Calculated properties

Q: What does PBEsol give for KI [Pm-3m]?
A: The hole mass (harmonic mean over directions) is 0.773 m_e, the shear modulus (Hill average) is 7.25 GPa, the Young's modulus (Hill average) is 18.68 GPa, the elastic constant C11 is 35.32 GPa and the elastic constant C12 is 4.35 GPa.
When KI (Fm-3m) is measured, the shear modulus is 6.21 GPa and the Young's modulus is 14 GPa.